Q: What does r2SCAN give for Ba2Ca3Al5Sn in #187?
A: The states at Fermi level with spin-orbit coupling is 0.26 per eV per atom.

Q: What does r2SCAN give for MnFeIrGa in F-43m?
A: The states at Fermi level with spin-orbit coupling is 0.47 per eV per atom.